{"formula": "Ru2Rh2Pt", "sg": "No. 164", "case": "99Ru Mössbauer spectrum", "xc": "DFT (r2SCAN)", "Ru IS vs. Ru metal [mm/s]": 0.03, "quadrupole coupling eQV_zz at the Ru site [mm/s]": -0.02}
{"formula": "Y5RuPd4", "sg": "No. 123", "case": "99Ru Mössbauer spectrum", "xc": "DFT (r2SCAN)", "Ru IS vs. Ru metal [mm/s]": -0.13, "quadrupole coupling eQV_zz at the Ru site [mm/s]": 0.25, "Ru-site Vzz [×10²¹ V/m²]": 3.21, "electric field gradient asymmetry η at the ruthenium nucleus": 0.00}
{"formula": "Ru2NbAl", "sg": "No. 123", "case": "99Ru Mössbauer spectrum", "xc": "DFT (r2SCAN)", "Ru IS vs. Ru metal [mm/s]": -0.20, "quadrupole coupling eQV_zz at the Ru site [mm/s]": -0.32, "Ru-site Vzz [×10²¹ V/m²]": -4.15, "electric field gradient asymmetry η at the ruthenium nucleus": 0.00}
{"formula": "NbV3Ru2", "sg": "No. 65", "case": "99Ru Mössbauer spectrum", "xc": "DFT (r2SCAN)", "Ru IS vs. Ru metal [mm/s]": 0.10, "quadrupole coupling eQV_zz at the Ru site [mm/s]": 0.33, "Ru-site Vzz [×10²¹ V/m²]": 4.23, "electric field gradient asymmetry η at the ruthenium nucleus": 0.17}
{"formula": "Mg2RuIr5B2", "sg": "No. 127", "case": "99Ru Mössbauer spectrum", "xc": "DFT (r2SCAN)", "Ru IS vs. Ru metal [mm/s]": -0.01, "quadrupole coupling eQV_zz at the Ru site [mm/s]": 0.29, "Ru-site Vzz [×10²¹ V/m²]": 3.73, "electric field gradient asymmetry η at the ruthenium nucleus": 0.00}
{"formula": "Y7Ru2Se2", "sg": "No. 44", "case": "99Ru Mössbauer spectrum", "xc": "DFT (r2SCAN)", "Ru IS vs. Ru metal [mm/s]": 0.18, "quadrupole coupling eQV_zz at the Ru site [mm/s]": -0.70, "Ru-site Vzz [×10²¹ V/m²]": -9.04, "electric field gradient asymmetry η at the ruthenium nucleus": 0.65}
{"formula": "Fe2RuGa", "sg": "No. 123", "case": "99Ru Mössbauer spectrum", "xc": "DFT (r2SCAN)", "Ru IS vs. Ru metal [mm/s]": -0.35, "quadrupole coupling eQV_zz at the Ru site [mm/s]": -0.67, "Ru-site Vzz [×10²¹ V/m²]": -8.64, "electric field gradient asymmetry η at the ruthenium nucleus": 0.00}
{"formula": "RuZn7", "sg": "No. 225", "case": "99Ru Mössbauer spectrum", "xc": "DFT (r2SCAN)", "Ru IS vs. Ru metal [mm/s]": -0.70, "quadrupole coupling eQV_zz at the Ru site [mm/s]": 0.00}
{"formula": "ScRuZn", "sg": "I4mm", "case": "99Ru Mössbauer spectrum", "xc": "DFT (r2SCAN)", "Ru IS vs. Ru metal [mm/s]": -0.34, "quadrupole coupling eQV_zz at the Ru site [mm/s]": 0.18, "Ru-site Vzz [×10²¹ V/m²]": 2.38, "electric field gradient asymmetry η at the ruthenium nucleus": 0.00}
{"formula": "La3RuAl3Sn2", "sg": "No. 189", "case": "99Ru Mössbauer spectrum", "xc": "DFT (r2SCAN)", "Ru IS vs. Ru metal [mm/s]": -0.23, "quadrupole coupling eQV_zz at the Ru site [mm/s]": -0.27, "Ru-site Vzz [×10²¹ V/m²]": -3.46, "electric field gradient asymmetry η at the ruthenium nucleus": 0.00}
{"formula": "HfRuPt2", "sg": "No. 123", "case": "99Ru Mössbauer spectrum", "xc": "DFT (r2SCAN)", "Ru IS vs. Ru metal [mm/s]": -0.31, "quadrupole coupling eQV_zz at the Ru site [mm/s]": -0.22, "Ru-site Vzz [×10²¹ V/m²]": -2.86, "electric field gradient asymmetry η at the ruthenium nucleus": 0.00}
{"formula": "SrRu2O8", "sg": "No. 15", "case": "99Ru Mössbauer spectrum", "xc": "DFT (r2SCAN)", "Ru IS vs. Ru metal [mm/s]": 0.75, "quadrupole coupling eQV_zz at the Ru site [mm/s]": 0.25, "Ru-site Vzz [×10²¹ V/m²]": 3.22, "electric field gradient asymmetry η at the ruthenium nucleus": 0.69}
{"formula": "ZrCoRuSn", "sg": "No. 216", "case": "99Ru Mössbauer spectrum", "xc": "DFT (r2SCAN)", "Ru IS vs. Ru metal [mm/s]": -0.38, "quadrupole coupling eQV_zz at the Ru site [mm/s]": -0.02, "Ru-site Vzz [×10²¹ V/m²]": -0.26, "electric field gradient asymmetry η at the ruthenium nucleus": 0.00}
{"formula": "MnRuP", "sg": "No. 14", "case": "99Ru Mössbauer spectrum", "xc": "DFT (r2SCAN)", "Ru IS vs. Ru metal [mm/s]": -0.62, "quadrupole coupling eQV_zz at the Ru site [mm/s]": -0.19, "Ru-site Vzz [×10²¹ V/m²]": -2.40, "electric field gradient asymmetry η at the ruthenium nucleus": 0.73}
{"formula": "Ti4Mn3Ru", "sg": "No. 123", "case": "99Ru Mössbauer spectrum", "xc": "DFT (r2SCAN)", "Ru IS vs. Ru metal [mm/s]": 0.07, "quadrupole coupling eQV_zz at the Ru site [mm/s]": 0.01}
{"formula": "SrLaZnRuO6", "sg": "Pc", "case": "99Ru Mössbauer spectrum", "xc": "DFT (r2SCAN)", "Ru IS vs. Ru metal [mm/s]": 0.04, "quadrupole coupling eQV_zz at the Ru site [mm/s]": -0.04, "Ru-site Vzz [×10²¹ V/m²]": -0.49, "electric field gradient asymmetry η at the ruthenium nucleus": 0.40}